Calculated properties

Crystal; Symmetry; Functional; Lattice parameter along the a axis [Å]; Cell length c [Å]
Sn2S2SeTe; P3m1; PBE+D3(BJ); 3.800; 12.04